r2SCAN run on Cu4S3Se3Zr2 (Cm), (001) biaxial strain, ε = -3% finished: calculated band gap = 0.5 eV